r2SCAN with half a core hole gives an O atom (neighbours In at 2.09 Å (which has 6 O), In at 2.14 Å (5 O), In at 2.17 Å (6 O), In at 2.20 Å (5 O); 3.01 Å from the defect) at an O vacancy (charge 0; the missing O was bonded to 4 In; nearest metals In at 1.6 Å, In at 1.8 Å, In at 2.2 Å, In at 2.5 Å and In at 3.6 Å) in In2O3 in the amorphous phase (remark: such values missed their lab check; a learned potential made the glass) an O K-edge XAS onset shift vs. the same atom in the defect-free structure of -0.37 eV and a centre-of-gravity shift of the O K-edge absorption spectrum with respect to the same atom in the defect-free cell of 0.46 eV.

HSE06 on r2SCAN geometries predicts that a Ga atom (bonded to 4 O; 3.72 Å from the defect) at an O vacancy holding one H (charge -1; as H on metal; the missing O was bonded to 2 In and 1 Ga; nearest metals Ga at 1.8 Å, In at 1.8 Å, In at 2.0 Å, Ga at 3.2 Å and Ga at 3.2 Å) in amorphous InGaZnO_x (In/Ga/Zn molar ratio 1/3/2) (remark: such values missed their lab check; a learned potential made the glass; it may ionize in a larger cell; metals trap two of the electrons, and in HSE06 such forms are almost never as stable as charge +1) has a ⁷¹Ga quadrupole coupling constant (C_Q) of -14.7 MHz.